clean TiN (100) facet, reaction Ru(PhEt)(Et-chd) → Ru(PhEt)* + Et-chd* (Ru(PhEt)(Et-chd) = (1-ethyl-1,4-cyclohexadiene)(ethylbenzene)ruthenium) at a full inhibitor layer of acetic acid (bound by AcOH → C2H3O2* + ½ H2; 5.6 per nm²), supercell area 1.78 nm², p_gas = 10 Pa by transition-state theory on rev-vdW-DF2//r²SCAN+rVV10 (remark: not checked against measurements; a structure isn't fully relaxed; from a constrained structure, not a true saddle; with estimated vibrations) => log10 of the reaction probability per collision (250 °C) -52.6
(0001) surface of wurtzite CoO bearing 5.7 bridging OH groups per square nanometre, representing cobalt native oxide, reaction O-H* + HfCl4 → O-HfCl3* + HCl, supercell area 1.40 nm², p_gas = 10 Pa by transition-state theory on rev-vdW-DF2//r²SCAN+rVV10 (remark: this method missed its lab check on sticking probabilities; other bonds change too; the products lie above the transition state; the saddle covers only an earlier part of the step; the saddle covers only part of the step; this method nearly closes the oxide's gap; with estimated vibrations) => log10 of the reaction probability per collision (250 °C) 0.0